formula & space group & system & method & remark & result & measured \\
\hline
IrMn$_{2}$ & - & slab cut parallel to the (010) plane, approx. thickness 7 Å, Pt instead of the outermost Ir & HSE06 & - & computed electronic band gap 0.00 eV & - \\
Fe$_{2}$MnF$_{8}$ (101) surface & I$\bar{4}$2m & film thickness 13.0 Å & r²SCAN & not the ground state & total magnetic moment per atom 1.36 μ_B/atom & - \\
Zr$_{2}$Hf$_{2}$S$_{3}$O$_{3}$ & Cm & - & r²SCAN & - & atomic volume 15.9 Å³ per atom & - \\
SnFeLaCaO$_{6}$ & Pc & nitrogen atom occupying an oxygen lattice site ($\mathrm{N_{O}}$) (site 6 of 6), site fraction 1/24 & PBEsol & not the ground state & total magnetic moment per cell 19 Bohr magnetons; max. atomic spin moment m$_{s}$ 3.869 Bohr magnetons & - \\
Sn$_{5}$Mg$_{3}$O$_{8}$ & Cmm2 & - & rev-vdW-DF2 & - & CBM effective mass 0.63 m0 & - \\
Mg2LaAs2 & - & (10-11) film, about 10 Å thick (on the ordered crystal's own axes) & WC & - & density of states within about 0.2 eV of the Fermi energy 0.461 states/eV per atom & - \\
Ag (311) surface & Fm$\bar{3}$m & film thickness 7.3 Å & PBEsol & - & work function Φ 4.31 eV & Ag (fcc, Fm-3m): work function = 4.3 eV \\
ordered AlP$_{0.4}$Sb$_{0.6}$ & R3m & neutral antimony monovacancy ($\mathrm{V_{Sb}}$) (site 1 of 3), 70 atoms per supercell & DD-PBE0 & doubtful & total magnetic moment per cell 1 Bohr magnetons & - \\